crystal & space group & case & functional & V/N [Å³/atom] \\
\hline
FrBiBr$_6$ & No. 148 & - & PBE0-1/3+SOC & 40 \\
Lu$_2$HfO$_5$ & No. 63 & - & PET-MAD-S 1.6 (machine-learned potential) & 15 \\
Cd$_3$HgZn$_2$Te$_6$ & No. 156 & 1.5 GPa & r²SCAN & 32 \\
Ti$_6$Al$_2$O & No. 164 & - & HSE06 & 15 \\
Hf$_2$CuC & No. 194 & - & SevenNet-l3i5 (machine-learned potential) & 16 \\
NiAs-type BaO & - & biaxial ε$_∥$ = -1%, (11$\bar{2}$0) plane & PBEsol & 20 \\
B$_4$P$_3$Sb & No. 156 & - & rMS-RPBEl & 13 \\
InSbSSe$_2$ & No. 156 & - & HSE06+D3(BJ) & 24 \\
Ag$_2$TeI$_6$ & No. 148 & - & r2SCAN+D3(BJ) & 36 \\
PbS2Se2Si & C2 & - & HSE06 & 29 \\
NiTeSe & No. 31 & - & PBEsol & 19 \\
Ga$_4$BAs$_5$ & No. 160 & - & r2SCAN+D4 & 21 \\